CaAlBSnO6 (R3) by PBEsol -> formation energy from the elements -2.46 eV/atom
WSiC2 (R3m) by PET-OMAD-S (machine-learned potential) -> formation energy from the elements 0.28 eV/atom
CuSO4 (Cmcm) by PBEsol -> formation energy from the elements -1.14 eV/atom [experimental value: CuSO4 (orthorhombic, Pnma): formation enthalpy -769.9 kJ/mol (298 K)]
Al2InGaSe4 (I222) by r2SCAN -> formation energy from the elements -0.54 eV/atom
Bi3SbS2Te3Se (Cm) by rev-vdW-DF2 -> formation energy from the elements -0.29 eV/atom
Hf3SSe2Te3 (P3m1) by r2SCAN (remark: doubtful: it includes the strain energy of another functional's geometry) -> formation energy from the elements -1.30 eV/atom
Li2TiF6 (P42/mnm) by r2SCAN -> formation energy from the elements -3.51 eV/atom
ZrSiTe (P4/nmm) by r2SCAN (remark: doubtful: it includes the strain energy of another functional's geometry) -> formation energy from the elements -0.86 eV/atom
β-tridymite SiO2 by SevenNet-0 (machine-learned potential) -> formation energy from the elements -2.83 eV/atom [experimental value: SiO2 (alpha, P3121): formation enthalpy -910.94 kJ/mol (298 K)]
BiInSe3 (R3m) by PBEsol+D3(BJ) (remark: doubtful: it includes the strain energy of another functional's geometry) -> formation energy from the elements -0.42 eV/atom
ordered Sn0.25Si0.75 (P2/m) by PBEsol -> formation energy from the elements 0.11 eV/atom
TiPdSi2 (Pmc2_1) by MACE-MPA-0 (machine-learned potential) -> formation energy from the elements -0.49 eV/atom